Calculated properties

When Cl at the Σ = 9 (221)[1-10] symmetric tilt grain boundary in fcc Rh (dopant on Rh site, 2.31 dopant atoms/nm²) is calculated with r²SCAN, the shortest Cl-Rh distance is 2.34 Å, the Bader charge of the Cl solute is -0.39 e and the expansion normal to the boundary, relative to the clean one is 0.07 Å.